DFT results

[MS-PBEl] TaFePd₁₄ (space group P4/mmm), In_Pd defect (site 4 of 5), on 1 of 28 sublattice sites: density of states within about 0.4 eV of the Fermi level = 0.876 states/eV per atom, spin polarisation near the Fermi level = -8.39 %, net spin moment of the cell = 8.419 μB, largest spin moment on one atom = 3.434 μB
[HSE06] (1 0 0)-oriented Au₄GaSnSb₂ surface (space group I4/mmm), slab thickness = 11.2 Å: work function = 4.5 eV
[HSE06] (0001)-oriented Ti₆Al₂O surface (space group P-3m1), slab thickness = 18.5 Å: work function = 4.5 eV
[HSE06] Ba2BiNbO6 (space group R-3), neutral Ba vacancy, 30-atom cell: largest shift of a host atom = 0.286 Å
[optB88-vdW] MoSSe (space group R3m), ultrathin sheet, 4L: hole mass (harmonic mean over directions) = 0.769 m_e
[r2SCAN+D3(BJ)] SnTaVS6 (space group Cm), sheet, 2 layers: calculated band gap = 0.0 eV
[r²SCAN] Nb₆Zn₇ (space group R-3m): density of states within about 0.4 eV of the Fermi level = 0.608 states/eV per atom
[HSE06] Ca₂Ni₃CuGa₄ (space group P-4m2), Cu_Ga× defect (site 3 of 3), simulation box of 30 atoms: density of states within about 0.4 eV of the Fermi level = 0.379 states/eV per atom